amorphous InGaZnO$_4$ (a-InGaZnO$_4$), O atom (neighbours Ga at 1.85 Å (which has 4 O), Zn at 2.05 Å (4 O), Zn at 2.13 Å (5 O), In at 2.15 Å (5 O); 3.01 Å from the defect) at an O vacancy (charge 0; the missing O was bonded to 1 In, 1 Ga and 1 Zn; nearest metals Ga at 1.8 Å, In at 2.1 Å, Zn at 2.4 Å, Ga at 2.8 Å and Ga at 3.2 Å), 1 eV line broadening, absolute energy scale set by the measured peak of ZnO by r2SCAN with half a core hole (remark: such values missed their lab check; a learned potential made the glass; it may ionize in a larger cell) → O K-edge XANES onset energy at σ = 0.25 Mb 532.45 eV, centroid energy of the O K-edge absorption spectrum between 528 and 548 eV 538.91 eV, position of the 1st of 4 absorption peaks at the O K edge 535.6 eV, energy of the 2nd of 4 peaks in the O K-edge XANES 537.9 eV, energy of the 3rd of 4 peaks in the O K-edge XAS spectrum 541.1 eV, photon energy of the 4th of 4 absorption maxima at the oxygen K edge 543.8 eV